alpha-quartz SiO2 (P3221), C on Si's site next to interstitial H, charge -1, C1 symmetry | r²SCAN | bond length C-H (at the defect) 1.091 Å | net spin moment 0 μB